When O1-NiO2 (+1.12% shear strain between [11-20] and [1-100]) is calculated with LDA (remark: doubtful), the effective mass of electrons is 0.65 m_0.